DFT results

* Ag2Cs2S4Sn (P42/mcm): r2SCAN+rVV10 EFG tensor eigenvalue Vzz for Cs 0.70 ×10²¹ V/m², η of the EFG at Cs 0.90, magnitude of e²qQ/h at the Cs site 0.058 MHz, highest pure quadrupole resonance frequency of cesium 0.011 MHz, EFG tensor eigenvalue Vzz for Ag 2.47 ×10²¹ V/m², η of the EFG at Ag 0.32
* Cl8Ga2Sn (C2/m): HSE06 calculated band gap 4.39 eV
* Nb5RhTa6 (Immm): r2SCAN imaginary part of the dielectric constant due to interband transitions at 3 eV 17, imaginary part of the dielectric constant due to interband transitions at 5 eV 17
* Al4Au3La2Zn (P-4m2): r2SCAN Fermi-level DOS projected onto La 5d orbitals (per eV per La atom) 0.91, Fermi-level DOS projected onto La 4f orbitals (per eV per La atom) 0.088, Fermi-level DOS projected onto Au 5d orbitals (per eV per Au atom) 0.088, Fermi-level DOS projected onto Zn 3d orbitals (per eV per Zn atom) 0.012, Fermi-level DOS projected onto Al 3p orbitals (per eV per Al atom) 0.39
* Br8Cs2Th (C2/m): r2SCAN+rVV10 effective mass of electrons in the layer plane 7.3 mₑ, m*_DOS (electrons) 13 mₑ, electron effective density of states (Nc) at 300 K 1.2e+21 per cm³, gap to the next-higher conduction band 1.49 eV, hole mass 2.5 mₑ, in-plane hole mass 17 mₑ
* Be8Mo3Os (P3m1): r2SCAN imaginary part of the dielectric constant due to interband transitions at 3 eV 21, imaginary part of the dielectric constant due to interband transitions at 5 eV 10
* Al4Cr2Hf (I4/mmm): r2SCAN calculated band gap 0.00 eV
* C11H6AgNO4 (P-1): r2SCAN+rVV10 EFG tensor eigenvalue Vzz for Ag 11.5 ×10²¹ V/m², η of the EFG at Ag 0.86, EFG tensor eigenvalue Vzz for N -6.84 ×10²¹ V/m², η of the EFG at N 0.06, magnitude of e²qQ/h at the N site 3.38 MHz, highest pure quadrupole resonance frequency of nitrogen 2.58 MHz
* TiO(SO4)·H2O (P212121): r2SCAN Bader partial charge averaged over Ti sites 2.41 e, Bader partial charge averaged over H sites 0.66 e, Bader partial charge averaged over S sites 4.12 e, Bader partial charge averaged over O sites -1.31 e
* AuInSn (P-1): r2SCAN calculated band gap including spin-orbit coupling 0.00 eV
* Mo4Nb3W (P4/mmm): r2SCAN Nb 4d orbital occupancy per atom 4.2, centroid of the occupied Nb 4d PDOS (EF = 0) -2.24 eV, W 5d orbital occupancy per atom 4.8, centroid of the occupied W 5d PDOS (EF = 0) -2.53 eV, Mo 4d orbital occupancy per atom 5.2, centroid of the occupied Mo 4d PDOS (EF = 0) -2.22 eV
* CuLaSb (P-6m2): r2SCAN unscreened Drude plasma frequency ħω_p 3.16 eV, minimum unscreened plasma energy over polarizations 2.83 eV, lowest volume plasmon energy Ep 0.75 eV, onset of interband transitions 1.04 eV, extent of the optically clear region above the plasmon energy 0.30 eV, fraction of incident sunlight absorbed by an opaque specimen 57 %
* AsO5W (C2/c): r2SCAN+U E(VB) − E(VB−1) in the spin channel of the valence-band maximum 2.00 eV
* Fe4La3Si4 (I-43m): r2SCAN Bader partial charge averaged over La sites 1.38 e, Bader partial charge averaged over Fe sites -0.06 e, Bader partial charge averaged over Si sites -0.97 e
* AuBa6Pd (P-31c): r2SCAN enthalpy of formation -0.39 eV/atom
* layered perovskite LaNaO4Ti: r2SCAN rate of change of the band gap with pressure 24.7 meV/GPa, calculated ∂Eg/∂(ln V) -3.02 eV, calculated dE_g^dir/d ln V -3.20 eV, inverse volume compressibility 122 GPa
* Al2Ga2Sn (P4/mbm): r2SCAN V/N 19.1 Å^3/atom
* PuClF2 (Cmcm): r2SCAN+U magnetic moment at the Pu site 4.49 μB
* Zr2InBi2 (P4/mbm): r2SCAN+rVV10 mean Bader atomic volume of zirconium 17.0 Å3, mean Bader atomic volume of indium 27.8 Å3, mean Bader atomic volume of bismuth 31.9 Å3
* C15 PrFe2 (Fd-3m): r2SCAN reflectance trough wavelength 510 nm, reflectivity at the dip wavelength 53 %
* Sb(CH3)(N3)2 (P-1): r2SCAN+rVV10 energy separation ΔE to the next valence band 0.58 eV
* Sr5Ag2N (Fmmm): r2SCAN+rVV10 (remark: elastically unstable) second-order elastic constant C11 61.7 GPa, second-order elastic constant C12 17.5 GPa, second-order elastic constant C13 18.1 GPa, second-order elastic constant C22 24.4 GPa, second-order elastic constant C23 6.7 GPa, second-order elastic constant C33 55.7 GPa
* Pt3SiY4 (Pmm2): r2SCAN (remark: metallic, and in good metals electrons carry most of the heat) bulk/shear modulus ratio 3.36, compressional wave velocity 4.03 km/s, transverse elastic wave velocity vt 1.86 km/s, average speed of sound 2.09 km/s, Debye temperature θD 222 K, theoretical minimum κL 0.54 W/mK
* B4Fe3Sc (Cmcm): r2SCAN EFG tensor eigenvalue Vzz for Sc 3.49 ×10²¹ V/m², η of the EFG at Sc 0.19, magnitude of e²qQ/h at the Sc site 18.6 MHz, highest pure quadrupole resonance frequency of scandium 3.96 MHz